Simulation summary

interstitial H in the Mo(111) subsurface (1.9 H atoms/nm², most stable site 2.15 to 4.3 Å deep) was studied in RPBE on rescaled rev-vdW-DF2 geometries (remark: the same calculation in rev-vdW-DF2 missed its lab check on pure metals), where its energy relative to H on the surface equals 1.07 eV.
Within BEEF-vdW on rescaled rev-vdW-DF2 geometries, interstitial H in the Rh(100) subsurface (the most weakly bound atom of an adsorbed layer of 15.5 H atoms/nm² (9 per cell), with the others left on the surface, most stable site up to 2.15 Å deep) (remark: the same calculation in rev-vdW-DF2 missed its lab check on pure metals) is found to have an energy relative to H on the surface of 0.53 eV.